At the PBEsol+D3(BJ) level, Li2AgAl (F-43m) (on the lattice of Li2AgSn) shows a DOS within ~0.2 eV of EF of 0.333 states/eV per atom and an average Fermi velocity of 9.785 10⁵ m/s.